Calculated properties

formula; symmetry; system; theory; remark; isotropic ⁵⁷Fe hyperfine coupling constant A_iso [MHz]; ⁵⁷Fe dipolar hyperfine parameter A_dip (A∥ = A_iso + 2A_dip) [MHz]
monoclinic hafnium oxide; P2₁/c; Fe_Hf, charge -1, spin 5/2, about C1 symmetry, nucleus: Fe with 6 O at 1.96 to 2.30 Å, part of the defect and with the most spin; HSE06; "transition-metal guests' couplings missed their lab check; the orbital term is left out, and may be large"; -21.3; 0.10
alpha-gallium nitride; -; Fe_Ga, charge -1, spin 2, about Cs symmetry, nucleus: Fe with 4 N at 2.03 to 2.06 Å, part of the defect and with the most spin; PBEsol on HSE06 geometries; "transition-metal guests' couplings missed their lab check; not a gapped ground state in this method; the orbital term is left out, and may be large"; -11.7; 2.06
diamond cubic silicon; Fd3̄m; Sn_Si-Feᵢ, charge +1, spin 3/2, about C2v symmetry, nucleus: Fe with 9 Si at 2.42 to 2.79 Å and 1 Sn at 2.76 Å, part of the defect and with the most spin; r2SCAN on HSE06 geometries; "transition-metal guests' couplings missed their lab check; the orbital term is left out, and may be large"; -9.65; -1.84
4H-silicon carbide; -; Fe_Si, 4H polytype, charge -1, spin 5/2, on the hexagonal site of Si, about C3v symmetry, nucleus: Fe with 4 C at 2.00 to 2.01 Å, part of the defect and with the most spin; DD-PBE0 on HSE06 geometries; "transition-metal guests' couplings missed their lab check; the orbital term is left out, and may be large"; -9.54; 0.01